{"compound": "amorphous In-Ga-Zn oxide (In:Ga:Zn = 5:1:3)", "system": "O atom (bonded to 2 In and 2 Ga; to 2 In and 1 Ga without the defect; 3.47 Å from the defect) at an O vacancy (charge +2; the missing O was bonded to 1 Ga and 2 Zn; nearest metals Zn at 2.4 Å, Ga at 2.5 Å, Zn at 2.7 Å, Zn at 3.0 Å and Zn at 3.4 Å)", "method": "r2SCAN meta-GGA", "remark": "not checked against measurements; a learned potential made the glass; includes a lasting rearrangement of the glass; without the cell's charged background, about 0.2 eV higher per unit of positive charge; with the core hole its sign may differ", "initial-state O 1s binding-energy shift (relative to its element's mean in the defect-free film) [eV]": 0.39, "initial-state O 1s binding-energy shift (relative to the same atom without the defect) [eV]": 0.25}
{"compound": "gas-phase reaction Ru(cyclo[CHCHCHCHN])(EtCp) + SiH(NH2)3 → RuH(EtCp) + Si(NH2)3(cyclo[NCHCHCHCH])", "system": "second reactant: a molecular model of a hydride on nitride; surface modeled: silicon nitride", "method": "r2SCAN-D4//ωB97X-D3(BJ)", "remark": "not checked against measurements; the saddle lies below the separated products; another of the model's groups binds in the highest saddle, which may lie too low", "activation enthalpy at 298 K (from separated reactants, singlet path) [kJ/mol]": 47.8}
{"compound": "low-cristobalite SiO2 (101) facet terminated by single silanols at 4.9/nm²", "system": "N atom (in a molecule with no bond to the surface; bonded to 2 H and C; accepting an H bond from O, donating an H bond to O) of intact adsorbed (3-aminopropyl)triethoxysilane, adsorbed at a surface density of 0.61 × 10¹⁴ per cm²", "method": "HSE06 ΔSCF on r2SCAN+rVV10 geometries", "remark": "not checked against measurements", "core-level N 1s binding-energy shift (relative to N bonded to 2 H and C in gaseous APTES) [eV]": 0.46}
{"compound": "InGaZnO4 (amorphous)", "system": "Ga atom (bonded to 4 O; 2.97 Å from the defect) at an O vacancy (charge +2; the missing O was bonded to 2 In and 1 Ga; nearest metals Ga at 2.4 Å, In at 2.5 Å, In at 2.5 Å, Ga at 3.0 Å and Zn at 3.1 Å)", "method": "HSE06 on r2SCAN geometries", "remark": "such values missed their lab check; a learned potential made the glass", "quadrupole coupling C_Q of ⁷¹Ga [MHz]": 24.1}
{"compound": "Rb + Cd system (two neutral atoms in free space)", "system": "lowest electronic state found, relative to the separated-atom limit", "method": "scalar-relativistic ωB97M-V", "remark": "not checked against measurements", "interaction energy (0.7 Å apart) [eV]": 895.2, "interaction energy (0.8 Å apart) [eV]": 547.0, "interaction energy (0.9 Å apart) [eV]": 335.0, "interaction energy (1 Å apart) [eV]": 210.5, "interaction energy (1.1 Å apart) [eV]": 136.6, "interaction energy (1.2 Å apart) [eV]": 91.25}
{"compound": "Si", "system": "Te-vacancy pair (TeSi–VSi), -1 charge state, S = 1/2, symmetry close to Cs", "method": "PBEsol on HSE06 geometries", "net spin on all the Si atoms [electrons]": 0.98, "net spin on all the Te atoms [electrons]": 0.02}
{"compound": "a-GaZnO (Ga:Zn = 5:1)", "system": "Ga atom (neighbours O at 1.86, 1.88, 1.96 and 2.00 Å; H at 1.78 Å; nearest metal Ga at 3.00 Å; 1.78 Å from the defect) at an O vacancy holding one H (charge 0; as H on metal; the missing O was bonded to 3 Ga; nearest metals Ga at 1.6 Å, Ga at 1.8 Å, Ga at 2.0 Å, Ga at 3.5 Å and Ga at 3.5 Å)", "method": "r2SCAN meta-GGA", "remark": "not checked against measurements; a learned potential made the glass; the structure isn't a minimum in HSE06; this method's Ga and In couplings were 30 to 70% too small in two measured radicals; the isotropic part lacks core polarization; this form is never the stable one in HSE06", "isotropic ⁶⁹Ga hyperfine coupling [MHz]": 328, "principal ⁶⁹Ga hyperfine value (smallest in size) [MHz]": 309, "principal ⁶⁹Ga hyperfine value (middle in size) [MHz]": 311, "principal ⁶⁹Ga hyperfine value (largest in size) [MHz]": 365}
{"compound": "near-interface V_O in a HfO2/SiO2/Si(001) heterostructure", "system": "0.3 Å into the Si from interface 1, the upper (001) face of Si against SiO2, total charge 0, reaction: among the atoms of Si-Si + HCl, a step that breaks Si-Si, Hf-Cl and O-H and forms Si-H, Si-Cl and Si-H", "method": "r2SCAN meta-GGA", "remark": "one path at one site in one model; an end point may not be fully relaxed; not checked against measurements", "energy of the initial state relative to the neutral site alone and HCl in the gas [eV]": -1.03}
{"compound": "Si30C10O55H30 supercell representing OSG (SiCOH) with 1 terminal methyl per 3 Si", "system": "one NH3 molecule, in the ring of 13 Si and 13 O atoms forming one cell's bottleneck, centred 1.11 Å from the nearest atom of the undisturbed network, closest approach 2.08 Å (H to H)", "method": "PBE0-D3(BJ) on r2SCAN+rVV10 geometries", "remark": "not checked against measurements; the glass is a bond-switching model; a lower path may be missing; the top is approximate, as no saddle converged", "barrier to permeation (highest point of the easiest path through the glass, relative to the free gas) [eV]": 0.32, "barrier to diffusion (highest point of the easiest path through the glass, relative to the lowest site) [eV]": 0.82}
{"compound": "hcp Ru(0001) / 7 atomic planes of Ta-terminated rock-salt TaN(111) / fcc Cu(111) junction", "system": "layers named in order from the bottom, domain matching 12:9:13 in surface cells, strain within 1.4%, close-packed rows offset in azimuth by 30° then 14° relative to the preceding layer", "method": "RPBE", "remark": "the same calculation in r2SCAN missed its lab check; an idealized interface; a lower structure may exist", "work of adhesion (between the lower Ru and the TaN) [J/m²]": 5.03, "work of adhesion (between the TaN and the upper Cu) [J/m²]": 3.27}
{"compound": "amorphous HfO2 with a surface OH density of 6.7 nm⁻²", "system": "C atom (bonded to H, C and N; one of 2 alike) of intact adsorbed 1,3-dimethylimidazol-2-ylidene, adsorbed at a surface density of 0.84 × 10¹⁴ per cm²", "method": "PBEsol ΔSCF on r2SCAN+rVV10 geometries", "remark": "its lab check passed, but had no case like this; one small patch, and a learned potential made the glass", "core-level C 1s binding energy (from the vacuum level of the adsorbate-free surface, calibrated to one measured line) [eV]": 290.74}
{"compound": "heavily indium-doped Si3Ge (P-4m2) with 12.5% germanium-site substitution (1.5×10²¹ cm⁻³)", "system": "non-SOC calculation, ordered alloy host at its undoped r2SCAN lattice constants, periodic neutral impurity array", "method": "HSE06 on r2SCAN geometries", "remark": "not checked against measurements", "energy of the conduction valley at 0.33 of the way from Γ to Z relative to the band edge (undoped host) [eV]": 0.180, "change on doping in the energy of the conduction valley at 0.33 of the way from Γ to Z relative to the band edge [eV]": -0.004}
{"compound": "MoCl adsorbed on Mo(110) with an Si precoverage of 14.3 nm⁻²", "system": "surface cell area 1.12 nm²", "method": "r2SCAN+rVV10//rev-vdW-DF2", "remark": "the same calculation in rev-vdW-DF2 missed its lab check on clean surfaces; the surface itself rearranges", "formation energy (against Mo(s), HCl(g) and H2(g)) [eV]": -1.24, "change in adsorption energy from the clean surface (positive if weaker) [eV]": -0.43}
{"compound": "pair of bare Mo(110) and, as its reference, amorphous SiO2 with 4.1 OH/nm²", "system": "initial uptake of MoCl5 after the inhibitor hexafluoroacetylacetone (enol) (100 Pa; a layer with a one-molecule gap in each cell wherever it stays), partial pressure of the precursor: 10 Pa", "method": "transition-state theory on r2SCAN+rVV10 (no better than guessing on published processes)", "remark": "this method missed its lab check on sticking probabilities; first steps on ideal surfaces, not a film's selectivity; one patch of a glass that a learned potential made; the slab has a lower form; this approach missed its lab check on selectivity; uptake on Mo(110) may be too high; uptake on SiO2 may be too low", "log10 of the uptake rate on Mo(110) over that on SiO2 (250 °C)": 1.0, "log10 of the uptake rate on Mo(110) over that on SiO2 (400 °C)": 1.8, "log10 of the uptake rate on Mo(110) over that on SiO2 (550 °C)": 2.2}
{"compound": "dissociation of MoO2Br* into MoO2* and Br* on Si-terminated hexagonal MoSi2(10-11)", "method": "optB88-vdW//rev-vdW-DF2", "remark": "the same calculation in rev-vdW-DF2 missed its lab check", "activation barrier from the adsorbed reactant [eV]": 0.58}
{"compound": "short-circuited SrRuO3/BaTiO3/SrRuO3 (001) capacitor with a tetragonal P4mm film and SrO-terminated electrodes", "system": "t_FE = 13 cation layers, TiO2-terminated, cubic perovskite SrRuO3 strained to the FE lattice, sharp interfaces, single domain", "method": "spin-polarized r2SCAN+rVV10 on geometries relaxed without spin", "remark": "the same calculation in r2SCAN+rVV10 missed its lab check; includes any change in the interface's bonding", "change in the electron barrier on polarization switching (pointing away from the electrode minus toward it) [eV]": 0.56}
{"compound": "an isolated pair of neutral B and Sc atoms", "system": "lowest electronic state found, relative to the separate atoms", "method": "scalar-relativistic MP2", "remark": "not checked against measurements", "interaction energy (0.8 Å apart) [eV]": 60.43, "interaction energy (0.9 Å apart) [eV]": 34.88, "interaction energy (1 Å apart) [eV]": 20.34, "interaction energy (1.1 Å apart) [eV]": 12.12, "interaction energy (1.2 Å apart) [eV]": 7.373, "interaction energy (1.3 Å apart) [eV]": 4.418}
{"compound": "amorphous SiN:H network in which H makes up 20% of the atoms (Si44N62H26 cell)", "system": "reaction Si-H + NH3 → Si-NH2 + H2 of one molecule with one Si-H bond, at one 1.48 Å bond picked as typical, with the attacked Si bonded to H at 1.48, N at 1.73, N at 1.74 and N at 1.81 Å, and the leaving H to 1 Si, before the molecule comes", "method": "r2SCAN+rVV10", "remark": "the glass is a bond-switching model", "Bader charge of the attacked Si [e]": 2.97, "Bader charge of the leaving H [e]": -0.68}
{"compound": "substitutional F at the O site in a-InGaZnO with In:Ga:Zn = 2:1:1", "system": "charge -1, as a fluoride ion, with two electrons trapped near it, with F bonded to Zn at 2.03 Å, In at 2.17 Å, Ga at 2.19 Å", "method": "r2SCAN meta-GGA", "remark": "a learned potential made the glass; in a larger cell the conduction band may take its electrons", "highest harmonic wavenumber of the defect's atoms, with the host held [cm-1]": 394, "Bader charge of that F [e]": -0.80}
{"compound": "hydroxyl-covered (0001) plane of α-phase Al2O3 with 15.3 × 10¹⁴ bridging OH groups per cm²", "system": "ordered monolayer of the silanetriol C6H8O3Si (O-H* + R-Si(OH)3 → O-Si(OH)2R* + H2O, R = phenyl), 5.11 × 10¹⁴ molecules/cm², 2 per cell", "method": "rev-vdW-DF2", "remark": "not checked against measurements; the silanes aren't cross-linked", "reaction energy per molecule (from the uncoated surface and the gas, negative if favourable) [eV]": 0.31, "reaction energy per area (from the uncoated surface and the gas, negative if favourable) [eV/nm²]": 1.6}
{"compound": "wurtzite Al0.67Sc0.33N with Zn on 8.33% of the cation sites and O on 8.33% of the anion sites", "system": "stress-free, one quasi-random Al28Sc16Zn4N44O4 cell", "method": "HSE06 hybrid DFT", "remark": "not checked against measurements", "lattice constant a [Å]": 3.287, "lattice constant c [Å]": 4.948}
{"compound": "3C-SiC", "space_group": "F-43m", "system": "Sn on Si's site, neutral, 1e20 defects/cm³", "method": "HSE06 (partly with r2SCAN force constants) + T-matrix and Boltzmann transport", "remark": "the same calculation in r2SCAN missed its lab check; may not be converged in the phonon mesh; from a small supercell, whose images affect the defect strongly", "lattice thermal conductivity at 300 K (free paths limited by boundaries to 20 nm) [W/(m K)]": 31.8, "lattice thermal conductivity at 300 K (free paths limited by boundaries to 100 nm) [W/(m K)]": 70.9, "lattice thermal conductivity at 300 K (free paths limited by boundaries to 1000 nm) [W/(m K)]": 113}
{"compound": "CH2CCH2* on Ir(211)", "method": "optB88-vdW//rev-vdW-DF2", "remark": "the same calculation in rev-vdW-DF2 missed its lab check", "adsorption energy (negative if bound) [eV]": -2.90, "formation energy (against CH4(g) and H2(g)) [eV]": 1.75}
{"compound": "beta-Si3N4", "space_group": "P63/m", "system": "interstitial Fe, net spin 2 μB at charge -2 and 1 μB at charge -3", "method": "HISS + one-dimensional multiphonon theory with HSE06 coupling", "remark": "the same atoms are lower as another defect; may be a broken-symmetry spin state; the carrier changes its orbital on the way; the repulsion is overstated; such values missed their lab check badly, and real capture can be far faster", "direct multiphonon capture cross-section at 300 K (electron capture at charge -2) [cm²]": 5.5e-22}